Computed values

| Formula | Symmetry | Case | Method | Result |
|---|---|---|---|---|
| orthorhombic NiSi | Pnma, No. 62 | MnP-type structure, axes b < a < c, in compression along [010], other stresses relaxed | r2SCAN | distance between the Ni-Ni neighbours that the load stretches most (at 5% compressive strain) 2.710 Å; distance between the Ni-Ni neighbours that the load stretches most (at 6% compressive strain) 2.726 Å |
| cubic AlNi | Pm-3m, No. 221 | in shear on (112) along [-1-11], other stresses relaxed | r2SCAN | distance between the Ni-Ni neighbours that the load stretches most (at 38.5% shear strain) 3.561 Å; distance between the Ni-Ni neighbours that the load stretches most (at 42% shear strain) 3.607 Å; distance between the Ni-Ni neighbours that the load stretches most (at 45.5% shear strain) 3.652 Å; distance between the Ni-Ni neighbours that the load stretches most (at 49% shear strain) 3.695 Å; distance between the Ni-Ni neighbours that the load stretches most (at 52.5% shear strain) 3.737 Å |